The 121Sb Mössbauer spectrum of Ba₆Sb₂NSe (P2₁/c) was studied in r2SCAN+rVV10, where its Sb Mössbauer isomer shift with respect to InSb equals 1.00 mm/s, its e²qQ for Sb equals 1.56 mm/s, its zz component of the Sb electric-field-gradient tensor in its principal axis system equals -3.55 ×10²¹ V/m² and its EFG asymmetry (Sb) equals 0.51.

The 121Sb Mössbauer spectrum of Mg₂VSbO₆ (R3) was studied in r²SCAN, where its Sb Mössbauer isomer shift with respect to InSb equals 7.64 mm/s, its e²qQ for Sb equals -0.12 mm/s, its zz component of the Sb electric-field-gradient tensor in its principal axis system equals 0.28 ×10²¹ V/m² and its EFG asymmetry (Sb) equals 0.08.

Within r2SCAN+rVV10, the 121Sb Mössbauer spectrum of La₄InSb₂ (I4̄2d) is found to have a Sb Mössbauer isomer shift with respect to InSb of 1.19 mm/s, an e²qQ for Sb of -3.12 mm/s, a zz component of the Sb electric-field-gradient tensor in its principal axis system of 7.12 ×10²¹ V/m² and an EFG asymmetry (Sb) of 0.37.

Within r²SCAN, the 121Sb Mössbauer spectrum of HfZrSb (Pnma) is found to have a Sb Mössbauer isomer shift with respect to InSb of 2.42 mm/s, an e²qQ for Sb of -3.12 mm/s, a zz component of the Sb electric-field-gradient tensor in its principal axis system of 7.11 ×10²¹ V/m² and an EFG asymmetry (Sb) of 0.12.

Within r2SCAN+rVV10, the 121Sb Mössbauer spectrum of Sr₄SnSbO (Cmcm) is found to have a Sb Mössbauer isomer shift with respect to InSb of 1.44 mm/s, an e²qQ for Sb of 0.70 mm/s, a zz component of the Sb electric-field-gradient tensor in its principal axis system of 1.60 ×10²¹ V/m² and an EFG asymmetry (Sb) of 1.

The 121Sb Mössbauer spectrum of Sc₃CSb (Pm3̄m) was studied in r²SCAN, where its Sb Mössbauer isomer shift with respect to InSb equals 2.17 mm/s and its e²qQ for Sb equals 0.00 mm/s.

Within r²SCAN, the 121Sb Mössbauer spectrum of MgCoSb (P4/nmm) is found to have a Sb Mössbauer isomer shift with respect to InSb of 1.89 mm/s, an e²qQ for Sb of 4.59 mm/s, a zz component of the Sb electric-field-gradient tensor in its principal axis system of -10.5 ×10²¹ V/m² and an EFG asymmetry (Sb) of 0.00.

The 121Sb Mössbauer spectrum of Sc4SiCSb (Cmcm) was studied in r²SCAN, where its Sb Mössbauer isomer shift with respect to InSb equals 1.78 mm/s, its e²qQ for Sb equals 3.19 mm/s, its zz component of the Sb electric-field-gradient tensor in its principal axis system equals -7.28 ×10²¹ V/m² and its EFG asymmetry (Sb) equals 0.17.

Within r2SCAN+rVV10, the 121Sb Mössbauer spectrum of CsK₂SbI₆ (R3) is found to have a Sb Mössbauer isomer shift with respect to InSb of -8.54 mm/s, an e²qQ for Sb of 0.18 mm/s, a zz component of the Sb electric-field-gradient tensor in its principal axis system of -0.40 ×10²¹ V/m² and an EFG asymmetry (Sb) of 0.00.

The 121Sb Mössbauer spectrum of AgCu₂SbS₄ (I4̄2m) was studied in r²SCAN, where its Sb Mössbauer isomer shift with respect to InSb equals -0.17 mm/s, its e²qQ for Sb equals 0.37 mm/s, its zz component of the Sb electric-field-gradient tensor in its principal axis system equals -0.83 ×10²¹ V/m² and its EFG asymmetry (Sb) equals 0.00.

The 121Sb Mössbauer spectrum of Ra₂CmSbO₆ (Fm3̄m) was studied in r²SCAN, where its Sb Mössbauer isomer shift with respect to InSb equals 7.86 mm/s, its e²qQ for Sb equals 0.00 mm/s, its zz component of the Sb electric-field-gradient tensor in its principal axis system equals 0.011 ×10²¹ V/m² and its EFG asymmetry (Sb) equals 0.01.

The 121Sb Mössbauer spectrum of FrPd₂Sb (Pmmn) was studied in r2SCAN+rVV10, where its Sb Mössbauer isomer shift with respect to InSb equals 1.72 mm/s, its e²qQ for Sb equals 2.02 mm/s, its zz component of the Sb electric-field-gradient tensor in its principal axis system equals -4.60 ×10²¹ V/m² and its EFG asymmetry (Sb) equals 0.91.